DFT results

Calculations on an O atom (bonded to 3 Ga; 3.94 Å from the defect) at interstitial H (charge -1; as H on metal; nearest metals Ga at 1.6 Å, Ga at 1.8 Å, Ga at 2.8 Å, Ga at 2.9 Å and Ga at 3.0 Å) in Ga2O3 (amorphous) with r²SCAN (remark: not checked against measurements; a learned potential made the glass; usually not the lowest form at this charge; without the cell's charged background, about 0.2 eV higher per unit of positive charge; with the core hole its sign may differ) yield an O 1s binding energy shift without final-state effects, relative to the O average in the defect-free film of -0.14 eV and a ΔEB(O 1s, initial state) with respect to the same site in the defect-free cell of -0.06 eV.
With RPBE on r2SCAN geometries, we obtain for palladium diffusion via vacancies in ruthenium monosilicide (RuSi) (space group Pm-3m) (on Ru's site, paired with a vacancy of Ru) (remark: not checked against measurements; may not be converged with the cell's size) a solute–vacancy binding enthalpy at 0 K (positive when the pair is bound) of 0.33 eV.
With RPBE//rev-vdW-DF2, we obtain for Hf(NH)Cl2(a) → Hf(NH)Cl(a) + Cl(a) on HfN(100)-Hf/N (remark: this method puts whole depositions too far uphill) a reaction energy at infinite separation of the adsorbed species of -0.19 eV.
With r2SCAN+rVV10, we obtain for one Hf atom on free-standing monolayer 1H-WSe2 with a vacancy of one W and three of its Se neighbours (cut from the upper face) (where it lands from above) (remark: this method missed its lab check) a z − z_mid, with z_mid the mid-plane of the sheet of -0.10 Å.
With r2SCAN+rVV10//rev-vdW-DF2, we obtain for SiHCl3 adsorbed on Si-terminated TaSi2(10-12) precovered with 7.9 Br per nm² (1.53 nm² cell) (remark: the same calculation in rev-vdW-DF2 missed its lab check on clean surfaces; the surface itself rearranges; the layer has a lower arrangement that the search missed; may include a further rebuilding of the surface) an E_ads (negative if bound) of -0.37 eV.
Calculations on a Si atom (bonded to 1 O at 1.66 Å, 1 S at 2.13 Å and 2 Si at 2.29 to 2.31 Å; bonded to the added S; 0.8 Å into the Si from the Si/SiO2 interface at the channel's upper face) at a Si dangling bond (backed by two Si and one O) with added SH (charge 0; at the Si/SiO2 interface at the channel's upper face) in a stack of HfO2/SiO2 on a (001)-oriented silicon substrate with HSE (remark: one small model of the interface) yield an IAO partial charge on Si in the ground state of 0.73 e.
With HSE, we obtain for S_O–Ti_Hf in monoclinic hafnium oxide (charge -1, spin 1/2, on the O site with 3 Hf at a mean 2.08 Å, about C1 symmetry, nucleus: Hf with 7 O at 2.04 to 2.25 Å, 3.24 Å from the atom with the most spin) (remark: hardly checked against measurements for such a metal; the isotropic part lacks core polarization) a hafnium-177 hyperfine interaction tensor eigenvalue closest to zero of 7.66 MHz, a ¹⁷⁷Hf HFC principal value Aii (second largest in magnitude) of 8.37 MHz and a ¹⁷⁷Hf HFC principal value Aii (greatest in magnitude) of 8.48 MHz.
Calculations on one impact of a neutral 25 eV Ar atom on β-Si3N4 (0001) face with 6.0 NH2/nm² plus 6.0 NH/nm², after 4.0/nm² of the NH2 were swapped for Cl (incident along the normal, aimed at a point 0.1 Å from the highest Si atom, on a line that passes 0.53 Å from H 0.8 Å above the top and 0.93 Å from N at the top, slab at 0 K, at the moment of the greatest force on the projectile) with r2SCAN molecular dynamics (remark: one trajectory, not a mean) yield a force acting on the projectile of 14.6 eV/Å, a projectile distance to the closest nitrogen atom of 1.92 Å and a projectile depth below the topmost host atom (negative if above) of -1.28 Å.
With r²SCAN, we obtain for an O atom (bonded to 2 Ga and 1 Zn; 2.10 Å from the defect) at an O vacancy holding two H (charge +2; as one H on metal and a hydroxyl; the missing O was bonded to 2 Ga and 1 Zn; nearest metals Ga at 1.8 Å, Ga at 2.1 Å, Zn at 2.5 Å, Ga at 2.9 Å and Ga at 3.1 Å) in amorphous oxide of Ga and Zn in the atomic ratio 5:1 (remark: such values missed their lab check; a learned potential made the glass) a ¹⁷O NMR quadrupolar coupling parameter C_Q of -4.70 MHz and a ηQ of 0.43.
With HSE, we obtain for a Ga vacancy near the interface of pseudomorphic In0.5Ga0.5As on InP(001) (5.2 Å into the In0.5Ga0.5As from interface 1, at a site bonded to 4 As) (remark: one site in one model) a net spin moment, q = -3 of 0.00 μ_B and a minimum arsenic–arsenic separation across the vacancy in the -3 charge state of 3.45 Å.
Calculations on the transition state of the gas-phase ligand exchange Rh(EtCp)(cod) + AlCl3 → Rh(cod)Cl + Al(EtCp)Cl2 (singlet path, step 1 of 2; cod: 1,5-cyclooctadiene) with ωB97X-D3(BJ) yield an Al–C distance (bond formed in the reaction) of 2.05 Å and a bond order (Mayer) of the Al–C bond formed on going from reactants to products of 0.71.
With RPBE//rev-vdW-DF2, we obtain for the reaction Ru(C6H6)(chd)* → Ru(chd)* + C6H6* on Al-terminated RuAl(100) precovered with 16.1 H per nm² (1.61 nm² cell, chd: 1,3-cyclohexadiene) (remark: DFT didn't follow the whole path; it binds differently on the clean surface; the clean surface's value is doubtful) a ΔEa,app (covered − clean), with gas-phase reference states of -0.66 eV.
With RPBE on r2SCAN geometries, we obtain for vanadium diffusion via vacancies in purple plague (AuAl2) (space group Fm-3m) (on Al's site, paired with a vacancy of Al) a magnetic moment of V in the lowest-energy state of 1.68 μ_B.
Calculations on V_B–H_i in c-boron nitride (charge -1, C1 but nearly C3v symmetry, atom: the defect's H, with 1 N as neighbours) with r²SCAN yield a largest eigenvalue of the on-site force-constant matrix (all other atoms held fixed) of 32.2 eV/Å², an on-site force constant along the intermediate principal axis (all other atoms fixed) of 6.03 eV/Å², a minimum principal value of the onsite force-constant tensor Φii (all other atoms clamped) of 3.83 eV/Å² and a harmonic zero-point energy difference (H minus D) of 92 meV.
With LAK on r2SCAN geometries, we obtain for an O atom (bonded to 2 Ga and 1 Zn; 3.46 Å from the defect) at interstitial H (charge +1; as a hydroxyl; nearest metals Zn at 2.5 Å, Zn at 2.5 Å, In at 2.6 Å, In at 2.7 Å and In at 2.8 Å) in a-InGaZnO (In:Ga:Zn = 1:3:2) (remark: such values missed their lab check; a learned potential made the glass) a ¹⁷O NMR quadrupolar coupling parameter C_Q of 5.75 MHz.
Calculations on an O atom (neighbours Zn at 2.04 Å (which has 4 O), Ga at 2.06 Å (5 O), In at 2.08 Å (6 O), Zn at 2.13 Å (5 O)) in a-InGaZnO (In:Ga:Zn = 2:1:3) (defect-free, quenched sample 6, 1 eV broadening, energy scale calibrated to ZnO's measured peak) with r2SCAN with half a core hole (remark: such values missed their lab check; a learned potential made the glass) yield a rising-edge energy at 0.25 Mb in the O K-edge absorption spectrum of 531.48 eV, an absorption-weighted mean photon energy ⟨E⟩ at the O K edge from 528 to 548 eV of 538.52 eV, an O K-edge XAS peak position (1st of 2 peaks) of 536.0 eV and an E_peak (O K-edge XAS, 2nd of 2 peaks) of 539.5 eV.
Calculations on SiMe3(NMe2) adsorbed on GaAs(100)-(2×2), ending in As dimers with one H each (coverage 0.78 per nm², intact) with ωB97M-V//r2SCAN+rVV10 (remark: not checked against measurements; at best metastable, as a reacted form is lower in r2SCAN+rVV10) yield an adsorption energy E_ads (negative = exothermic) of -0.64 eV.
With HSE06 on r2SCAN geometries, we obtain for an O atom (bonded to 2 In and 1 Ga at 1.83 to 2.18 Å) in amorphous oxide of In and Ga in the atomic ratio 1:1 (defect-free, quenched sample 7) (remark: such values missed their lab check; a learned potential made the glass) a ¹⁷O NMR quadrupolar coupling parameter C_Q of 3.13 MHz.
Calculations on the band of the antisymmetric Si-O stretch of O bonded to C and Si (mixed with the skeletal bend at Si bonded to C and three O; O-C stretch of CH3 bonded to O; one mode per cell) at the reacting site after the step O-H* + Si(nPr)(OMe)3 → O-Si(nPr)(OMe)2* + MeOH on amorphous SiO2 with a surface OH density of 4.1 nm⁻² (1.5 nm² cell) with r2SCAN+rVV10 (remark: not checked against measurements; one small patch, and a learned potential made the glass; the product may have lower forms) yield an infrared intensity I⊥ (per cell, field perpendicular to the surface plane) of 0.2 km/mol.
With vdW-DF2, we obtain for RuCp2 adsorbed on TiN(111), with a full layer of F in the places of the next N (coverage 1.08 per nm², intact) (remark: not checked against measurements; an idealized termination) an adsorption energy E_ads (negative = exothermic) of -0.45 eV.
With PBEsol on r2SCAN geometries, we obtain for the recoil ejection of S from the surface of copper (111) (clean starting surface, added sulfur coverage 6.1 nm⁻²) (kick along the outward normal to the S atom, which has 3 S-Cu bonds to the surface and is outermost, 0.66 nm² cell at 0 K) (remark: the same calculation in r2SCAN missed its lab check on differences between elements' cohesive energies) an unrelaxed removal energy of neutral S (all atoms fixed) of 4.75 eV.
With HSE, we obtain for a Mg_Ge center in alpha-quartz germanium dioxide (space group P3_121) (charge +1, spin 3/2, about C2 symmetry, nucleus: Ge with 4 O at 1.73 to 1.75 Å, 4.03 Å from the atom with the most spin, mean of 2 alike) (remark: a lower, rearranged state exists; the ground state is unsure; the isotropic part lacks core polarization) an isotropic ⁷³Ge hyperfine constant of 4.69 MHz and a ⁷³Ge axial hyperfine parameter b (defined by A∥ = a + 2b) of -0.03 MHz.
With r²SCAN, we obtain for tellurium at the coincidence-lattice interface of copper (111) with the (0001) face of β-phase Si3N4 (one solute atom per 0.50 nm², matched at 9:1 surface cells, rotated by 0°, Si3N4 strained by -0.3% and -0.3%) (remark: this method missed its lab check; an idealized interface, with no sites tried inside the Si3N4; the conductor would break within itself first; the fracture surfaces are metastable) a Rice-Wang embrittlement energy per solute atom, signed negative for embrittlers and positive for cohesion enhancers, solute ending up on the Cu fracture surface of -2.24 eV and a ΔW_sep (solute on the Cu fracture surface) of -0.72 J/m².
Calculations on the elementary step SiF3I* → SiF2I* + F* on the Si-terminated (210) surface of HfSi (cell with b < c < a) with r2SCAN+rVV10//rev-vdW-DF2 (remark: not checked against measurements) yield a reaction energy at infinite separation of the adsorbed species of -1.39 eV.
Calculations on a Co_C center in cubic diamond (carbon) (charge 0, spin 1/2, about C2v symmetry, nucleus: C with 4 C at 1.53 to 1.55 Å, 3.84 Å from the atom with the most spin, mean of 4 alike) with PBEsol on HSE06 geometries yield an A_iso(¹³C) of 7.85 MHz, an axial component b of the carbon-13 hyperfine tensor (A∥ = a + 2b) of 1.19 MHz and a Voronoi atomic spin population ρ of 0.008 electrons.
With ωB97M-V//ωB97X-D3(BJ), we obtain for gaseous W(CO)5(PH3)⁻ (in loosely held pieces, anion of: pentacarbonyl(phosphine)tungsten) a ground-state multiplicity of 2.
Calculations on the recoil ejection of AlBr2 from the surface of aluminum (111) (clean starting surface, added bromine coverage 4.8 nm⁻²) (kick along the outward normal to the group AlBr2 as a whole, which has 1 Al-Al and 1 Al-Br bonds to the surface and whose Al lies 0.98 Å below the highest atom, 0.83 nm² cell at 0 K, one trajectory after a recoil of 4.764 eV, the departing fragment being the kicked atoms with any ligands that hung on them, less any that have broken away) with r2SCAN molecular dynamics yield a height gained by the departing fragment at t = 268.88 fs of 3.51 Å and a height gained by the departing fragment at t = 413.02 fs of 4.00 Å.
With r2SCAN+rVV10, we obtain for a single Cl adatom on bare ZrN(100) (remark: not checked against measurements; the program warned about an electronic state) an Eb of the adatom relative to the free atom (negative = bound) of -4.916 eV.
With RPBE at r2SCAN's lattice, we obtain for B_Si–P_Si in 4H-silicon carbide (space group P6_3mc) (4H polytype, charge 0, Cs symmetry, local vibrational mode: the 2nd highest of 3 found about its light atoms, in a phonon gap) (remark: its lab check passed, but had no case like this; the defect has a further local mode, which wasn't calculated) a wave number within the harmonic approximation of 715 cm⁻¹.
With PBEsol on HSE06 geometries, we obtain for Cu on Ga's site in zinc-blende GaP (space group F-43m) (charge 0, spin 1, about C3v symmetry, nucleus: Ga with 4 P at 2.34 to 2.37 Å, 3.8 Å from the atom with the most spin, mean of 3 alike) (remark: sensitive to the k-mesh; rough, as it's sensitive to the k-mesh; the isotropic part lacks core polarization) an isotropic hyperfine parameter a(⁶⁹Ga) of 5.28 MHz and a b(⁶⁹Ga) (axial hf term, A∥ = a + 2b) of 2.22 MHz.
Calculations on an O atom (bonded to H and C, and to Ga of the surface) of intact adsorbed MeOH on clean GaN(10-10) (coverage 1.01 per nm²) with r2SCAN on r2SCAN+rVV10 geometries (remark: at best metastable, as a reacted form is lower) yield a ground-state q_Bader(O) of -1.21 e, a QTAIM charge of O in the presence of the core hole, including the hole's charge of -0.80 e and a number of electrons gained by the adsorbate on core-hole formation from Bader analysis, which overestimates the charge transfer of 0.22.
With rev-vdW-DF2, we obtain for AlH(CH3O) adsorbate on D0₂₃-type ZrAl3(110), Al termination an Al-H bond length of the adsorbed species of 1.60 Å.